Computed values

Pd4Au5 (space group I4/mmm), (100) surface, 4.3 Å film / DFT-r2SCAN / surface formation energy 1.6 J/m2
WP2 (space group C2/m), (010) surface, 9.4 Å film / DFT-r2SCAN / surface formation energy 1.9 J/m2
YZrN2 (space group P4/mmm) / DFT-PBEsol / lowest zone-centre optic mode frequency (negative when imaginary) 203.1 cm-1
Cu2Pt3Ag4 (space group Imm2) / DFT-r2SCAN / ρ 13.75 g cm⁻³ / mean nearest-neighbour distance 2.744 Å / length of lattice vector a 3.894 Å / b-axis length 8.416 Å / cell length c 8.431 Å / average nearest-neighbor distance around Pt (CN = 12) 2.783 Å
ScSeS (space group P-1), (100)-oriented surface, 14.9-Å-thick slab / DFT-PBEsol / ionisation energy 4.6 eV
Ga2AlNAs2 (space group Cm) / DFT-r2SCAN / electronic DOS in a window of about ±0.2 eV centered on the Fermi energy 0.018 states/eV per atom
ordered Sn0.25Si0.25Ge0.5 (space group Amm2), neutral Sn vacancy (next to 4 Ge), 32-atom supercell, referenced to the pure elements / r2SCAN+SOC (remark: doubtful: it includes the strain energy of another functional's geometry) / formation energy 2.5 eV
Sn3P2Se6 (space group P-3) / PET-OMAD-S (machine-learned potential) / elastic stiffness constant C44 20.79 GPa / Poisson's ratio (Voigt–Reuss–Hill average) 0.362 / longitudinal acoustic velocity (polycrystalline average) 3.175 km/s / transverse sound velocity vt of the polycrystalline aggregate 1.475 km/s / Debye temperature derived from elastic moduli 166.4 K
Ba2SrGa (space group P4/mmm) / PET-OMAD-S (machine-learned potential) / GH 10.55 GPa / E_VRH 25.39 GPa / elastic stiffness constant C11 33.01 GPa / elastic stiffness constant C12 6.72 GPa / elastic stiffness constant C13 8.77 GPa / elastic stiffness constant C33 17.93 GPa
Sr2ZnWO6 (space group I4/m), K substituting for Sr, 1 in 6 / DFT-r2SCAN / length of lattice vector a 5.566 Å / cell length c 8.017 Å / ⟨dNN⟩ (dopant site, 12-fold coordination) 2.843 Å / ΔV_atom/V_atom -0.483 %
NbRhCo2 (space group P4/mmm), neutral Rh vacancy, 32 atoms per supercell / r2SCAN+SOC / electronic DOS in a window of about ±0.4 eV centered on the Fermi energy 0.860 states/eV per atom
ZrTaS2Te2 (space group P3m1) / r2SCAN+D3(BJ) / length of lattice vector a 3.663 Å / cell length c 12.77 Å
CoCu (space group P3m1) / LDA+SOC / electronic DOS in a window of about ±0.4 eV centered on the Fermi energy 0.816 states/eV per atom / largest local spin magnetic moment μ_spin 1.585 μB / maximum on-site orbital magnetic moment (absolute value) 0.075 μB
Fe4Pt3Pd2 (space group C2/m), (001)-oriented surface, 15.3-Å-thick slab / DFT-r2SCAN / work function Φ 4.8 eV
MgZrPtAg (space group F-43m), (110)-oriented surface, 9.3-Å-thick slab / BLYP (remark: doubtful: it includes the strain energy of another functional's geometry) / surface formation energy 0.7 J/m2
Rh2ZnSn4 (space group R-3m), Ga substituting for Zn, 1 in 4 / DFT-r2SCAN / ΔE_sub -0.2 eV
ScAgGa (space group P63/mmc), (11-20)-oriented surface, 4.4-Å-thick slab / DFT-PBEsol / work function Φ 4.1 eV
MnFe8 (space group I4/mmm), (110)-oriented surface, 17.7-Å-thick slab / DFT-PBEsol / surface formation energy 2.9 J/m2
Zr2Ta3WC6 (space group P-3m1), neutral O at an interstitial site, 36 atoms per supercell / DFT-r2SCAN / electronic DOS in a window of about ±0.4 eV centered on the Fermi energy 0.293 states/eV per atom
Sr3Pd2Al9 (space group Immm) / DFT (LDA) / electronic DOS in a window of about ±0.4 eV centered on the Fermi energy 0.420 states/eV per atom
Nb2W2STe7 (space group P3m1), Sb replacing S, sublattice concentration 1/4 / OFR2 / electronic DOS in a window of about ±0.4 eV centered on the Fermi energy 0.523 states/eV per atom
Cd4Al6O12Te (space group I-43m) / N12-SX / calculated widest gap in the density of states around EF 4.044 eV / calculated E_LUMO − E_HOMO 4.044 eV
Rh2NiIn3 (space group P-3m1), (10-10) surface, 7.8 Å film / DFT-HSE06 / work function Φ 4.4 eV
AlB2PAs2 (space group Imm2), Si substituting for As, 1 in 18 / DFT-r2SCAN / ΔE_sub 1.1 eV
MnFeZrSi2 (space group I-4m2) / r2SCAN+rVV10 / electronic DOS in a window of about ±0.4 eV centered on the Fermi energy 0.438 states/eV per atom / spin polarization near EF 19.16 % / largest local spin magnetic moment μ_spin 2.755 μB
Sc7Ge2Te2 (space group Imm2), (010)-oriented surface, 6.9-Å-thick slab / DFT-PBEsol / electronic DOS in a window of about ±0.2 eV centered on the Fermi energy 1.359 states/eV per atom
HCdOF (space group Pmn21), (100)-oriented surface, 12.1-Å-thick slab / DFT-PBEsol / ionisation energy 6.4 eV
SrPd12 (space group Immm) / r2SCAN-L / electronic DOS in a window of about ±0.4 eV centered on the Fermi energy 1.381 states/eV per atom
Al4AsSb3 (space group I-42m), neutral As-on-Al antisite (site 2 of 2), 32-atom cell, from the pure elements / r2SCAN+rVV10 / formation energy 1.9 eV
MgYPt2 (space group Fm-3m), neutral Pt vacancy, 32 atoms per supercell / DFT-PBEsol / electronic DOS in a window of about ±0.4 eV centered on the Fermi energy 0.452 states/eV per atom
HfV2MoO10 (space group Pmn21), Ga replacing Hf, sublattice concentration 1/4 / DFT-PBEsol (remark: doubtful) / calculated widest gap in the density of states around EF 1.992 eV
Ni3Sb2As2 (space group P21/c), Co substituting for Ni (8-fold site), 1 in 12 / DFT-PBEsol / ΔE_sub 0.1 eV